Experiment gives Ge1 O4 Zn2 (R-3) a density of 4.82 g/cm³ (hexagonal). When Ge1 O4 Zn2 (R-3) is calculated with r2SCAN, the density is 4.75 g/cm³, the energy above competing phases is 15 meV/atom and the cohesive energy is 4.31 eV/atom.
We ran r2SCAN on As1 In1 Li1 P1 Zn1 (Pmm2) and found that its electronic permittivity by r2SCAN is 10.63.